Calculated properties

r2SCAN+rVV10 run on NH2/NH-terminated amorphous Si3N4 (4.3 NH2/nm², 4.3 NH/nm²), reaction N-H* + MoO2Cl2 → N-MoO2Cl* + HCl at a full inhibitor layer of 1,2-ethanedithiol (bound by ethanedithiol + NH2* → C2H5S2* + NH3; 3.4 per nm²), less one molecule per cell,, lateral cell area: 1.16 nm² (remark: an unconfirmed saddle; one patch of a glass that a learned potential made; the reference layer relaxed to a lower form; the slab has a lower form) finished: shorter forming-or-breaking Mo-N distance at the TS = 2.06 Å, longer reacting Mo–N bond distance at the saddle point = 2.33 Å, d(N–H) of the reacting pair at the TS = 1.69 Å, d(Mo–Cl) of the reacting pair at the TS = 3.82 Å, d(H–Cl) of the reacting pair at the TS = 1.35 Å